First-principles data

Crystal & System & Functional & Remark & Result \\
\hline
monoclinic (P21/c) Hf0.5Zr0.5O2 with Sc on 6.25% of the cation sites and compensating vacancies on 1.56% of the O sites & clamped to the polar phase's (111) plane at 0% biaxial strain, in its own lowest orientation, one quasi-random Hf15Zr15Sc2O63 cell & r2SCAN+rVV10 & the monoclinic phase is strongly distorted & average dynamical charge of Sc, Born (transverse) 3.93 e; average dynamical charge of Hf, Born (transverse) 5.20 e; average dynamical charge of Zr, Born (transverse) 5.29 e; average dynamical charge of O, Born (transverse) -2.62 e \\
HfO$_2$ with the monoclinic P21/c structure, Sc acceptors on 6.25% of the cation sublattice, O-site vacancies (1.56%) providing charge compensation & in-plane cell vectors of the polar phase's (111) plane scaled by -2% biaxial strain, own orientation of lowest energy, one special quasi-random Hf$_{30}$Sc$_2$O$_{63}$ cell & r2SCAN+rVV10 & the monoclinic phase is strongly distorted & average dynamical charge of Sc, Born (transverse) 3.93 e; average dynamical charge of Hf, Born (transverse) 5.14 e; average dynamical charge of O, Born (transverse) -2.57 e \\